Simulation summary

r2SCAN+D3(BJ) run on LaRhIn [P-62m, #189], (10-10) facet, t_film = 13.1 Å finished: electronic density of states near the Fermi level (within about 0.2 eV) = 0.691 states/eV per atom
LDA run on Hf₂SiAsTe₂ [P-4m2, #115], 2D sheet, 2-layer finished: electronic density of states near the Fermi level (within about 0.2 eV) = 0.231 states/eV per atom
PBEsol run on YSc₂Pd₄Zn [R-3m, #166], (11-20) facet, t_film = 11.4 Å finished: electronic density of states near the Fermi level (within about 0.2 eV) = 0.667 states/eV per atom
HSE06 run on RhCu₄Al₅, film, in (110) orientation,, parent-cubic {310} orientation, thickness of about 9 Å, with replacement of the outermost copper by cobalt finished: electronic density of states near the Fermi level (within about 0.2 eV) = 0.248 states/eV per atom, near-E_F spin polarization = -1.88 %
r2SCAN run on Hf₆ZrTi₂ [P6/mmm, #191], (11-20) facet, t_film = 9.7 Å finished: electronic density of states near the Fermi level (within about 0.2 eV) = 1.347 states/eV per atom
r2SCAN run on Y₆As₅Bi [C2/m, #12], (0 1 0) facet, t_film = 6.2 Å finished: electronic density of states near the Fermi level (within about 0.2 eV) = 0.366 states/eV per atom
HSE06 run on Zr₂PdSi₂ [Immm, #71], (1 0 0) facet, t_film = 7.6 Å finished: electronic density of states near the Fermi level (within about 0.2 eV) = 0.647 states/eV per atom
r2SCAN+D3(BJ)-ATM run on Hf₃VS₂Se₆ [Cm, #8], 2D sheet, 1 monolayer finished: electronic density of states near the Fermi level (within about 0.2 eV) = 0.199 states/eV per atom, near-E_F spin polarization = 76.25 %, maximum local spin moment = 1.273 Bohr magnetons
HSE03 run on Ir₄Ni₅ [I4/mmm, #139], (1 1 0) facet, t_film = 11.0 Å finished: electronic density of states near the Fermi level (within about 0.2 eV) = 1.139 states/eV per atom
PBEsol run on BaInGe [P3m1, #156], (11-20) facet, t_film = 6.8 Å finished: electronic density of states near the Fermi level (within about 0.2 eV) = 0.418 states/eV per atom
PBEsol run on Ra2LuMoO6 [Fm-3m], (110) surface, 5.9 Å film finished: electronic density of states near the Fermi level (within about 0.2 eV) = 0.542 states/eV per atom
r2SCAN+rVV10 run on Co₂PtNi [I4/mmm, #139], (1 0 0) facet, t_film = 3.6 Å (remark: doubtful) finished: electronic density of states near the Fermi level (within about 0.2 eV) = 0.881 states/eV per atom
r2SCAN+rVV10 run on SrPtZn [P-6m2, #187], (11-20) facet, t_film = 8.6 Å (remark: doubtful) finished: electronic density of states near the Fermi level (within about 0.2 eV) = 0.423 states/eV per atom
r2SCAN run on Zr₄GaSnC₂ [P-6m2, #187], (11-20) facet, t_film = 6.6 Å finished: electronic density of states near the Fermi level (within about 0.2 eV) = 0.634 states/eV per atom
OFR2 run on Pd₂AgSn [Fm-3m, #225] finished: electronic density of states near the Fermi level (within about 0.2 eV) = 0.394 states/eV per atom, mean magnitude of the group velocity on the Fermi surface = 9.144 10⁵ m/s
LDA run on AlCu [P21/m], (010) surface, 11.9 Å film finished: electronic density of states near the Fermi level (within about 0.2 eV) = 0.308 states/eV per atom